{"compound": "SnNbF6", "space_group": "P42/nmc", "method": "r2SCAN+rVV10", "enthalpy of formation [eV/atom]": -3.0}
{"compound": "MnBaO2", "space_group": "I-42d, No. 122", "method": "r2SCAN", "enthalpy of formation [eV/atom]": -2.3}